Calculated properties

HSE06 predicts that Na2Mn3O7 [P-1] has a computed bandgap energy of 3.52 eV.